Calculated properties

When C14H17N5O (P-1, triclinic) is calculated with r2SCAN+rVV10, the distance to the next valence band is 0.16 eV.
We ran r²SCAN on BiCuPtSe3 (P2_12_12_1, orthorhombic) and found that its distance to the next valence band is 0.11 eV.
When KTl4I5 (Immm, orthorhombic) is calculated with r2SCAN+rVV10, the distance to the next valence band is 0.16 eV.
We ran r2SCAN+rVV10 on Cs2Li3I5 (C2/m, monoclinic) and found that its distance to the next valence band is 0.14 eV.
We ran r²SCAN on CuInSnS4 thiospinel (Imma, orthorhombic) and found that its distance to the next valence band is 0.00 eV.
We ran r2SCAN+rVV10 on Ca5Sn2As6 (Pbam, orthorhombic) and found that its distance to the next valence band is 0.00 eV.
When (H3O)2GeF6·2H2O (P2_1/c, monoclinic) is calculated with r2SCAN+rVV10, the distance to the next valence band is 0.00 eV.
When Pb2LaSbO6 (R-3) is calculated with r²SCAN, the distance to the next valence band is 0.00 eV.
When MgH10As4O16 (P-1) is calculated with r2SCAN+rVV10, the distance to the next valence band is 0.08 eV.
When KSCN (Pbcm, orthorhombic) is calculated with r²SCAN, the distance to the next valence band is 0.00 eV.
We ran r2SCAN+rVV10 on C12H14Cl2N2Zn (C2/c, monoclinic) and found that its distance to the next valence band is 0.00 eV.
When LiSc2TaO6 (R3, rhombohedral) is calculated with r²SCAN, the distance to the next valence band is 0.00 eV.